Task: estimate the SG4 result for WMoRe2Te8 (space group Imm2).
Answer: calculated electronic band gap 0.00 eV

Task: estimate the HSE06 result for Ge$_{4}$Si$_{5}$C$_{3}$ (space group Pm) (at p = 4 GPa).
Answer: calculated electronic band gap 0.00 eV